Simulation summary

## monoclinic Sc3In3Ga2N8 (C2/m, no. 12), substitutional C impurity at the N site (site 5 of 5), 1/24 substitution
HSE06 results
remark: doubtful: it includes the strain energy of another functional's geometry
energy of substitution: 3.6 eV

## hexagonal Ta3AlC2 (P63/mmc, no. 194), substitutional Mo impurity at the Ta site (3-fold site), 1/24 substitution
r2SCAN+SOC results
remark: doubtful: it includes the strain energy of another functional's geometry
energy of substitution: 0.9 eV

## orthorhombic Cd2HgSe2Te (Imm2, no. 44), substitutional As impurity at the Te site, 1/5 substitution
PBEsol results
energy of substitution: 1.2 eV

## rock-salt PbTe (Fm-3m), Ti substituting for Pb, 1 in 16
r2SCAN+rVV10 results
remark: doubtful: the run may have ended in a false, metastable or unconverged electronic or spin state
energy of substitution: 0.5 eV

## B2 CoAl, substitutional Zn impurity at the Al site, 1/16 substitution
HSE06 results
energy of substitution: 1.1 eV

## huntite-type EuAl3B4O12, substitutional F impurity at the O site (site 2 of 3), 1/24 substitution
r2SCAN results
remark: doubtful: the reference from which the result counts may be unsound
energy of substitution: -1.1 eV

## tetragonal La4CuZn (P4/mmm, no. 123), substitutional Ni impurity at the Cu site, 1/4 substitution
HSE06 results
energy of substitution: 0.0 eV

## trigonal Ca3Ag3As2Sb (P31m, no. 157), substitutional Zn impurity at the Ag site, 1/18 substitution
PBEsol results
remark: doubtful
energy of substitution: 0.8 eV

## trigonal CaY3Pt8 (P3m1, no. 156), substitutional Ir impurity at the Pt site (site 2 of 4), 1/24 substitution
r2SCAN results
energy of substitution: 0.7 eV

## cubic Au (Fm-3m, no. 225), substitutional Na, 1/27 substitution
r2SCAN+SOC results
energy of substitution: -0.8 eV

## 2H-TaS2, substitutional Hf impurity at the Ta site, 1/8 substitution
HSE06+D3(BJ) results
energy of substitution: -0.8 eV

## monoclinic In5GaP4Sb2 (Cm, no. 8), substitutional Pb impurity at the In site (site 2 of 5), 1/15 substitution
PBEsol results
energy of substitution: 1.2 eV

## trigonal InSiTe3 (P-31m, no. 162), substitutional Bi impurity at the In site, 1/6 substitution
rVV10 results
energy of substitution: 0.2 eV

## hexagonal Ti5Ge3 (P63/mcm, no. 193), substitutional Ta impurity at the Ge site, 1/12 substitution
r2SCAN results
energy of substitution: 3.2 eV

## rhombohedral MnGa (R-3m, no. 166), substitutional Pb impurity at the Ga site (site 2 of 3), 1/13 substitution
PET-OMat-S (machine-learned potential) results
energy of substitution: 1.5 eV

## cubic La6Sn2NO (Fm-3m, no. 225), substitutional Bi impurity at the Sn site, 1/8 substitution
vdW-DF results
remark: doubtful: it includes the strain energy of another functional's geometry
energy of substitution: 0.1 eV